When ZnMg2Te3 (space group I-4m2) is calculated with GGA-PBEsol, the hole effective mass (harmonic mean over directions) is 0.326 mₑ, the isotropic shear modulus μ (Hill approximation) is 14.41 GPa, the E_Hill is 38.63 GPa, the C11 is 64.57 GPa and the C12 is 21.68 GPa.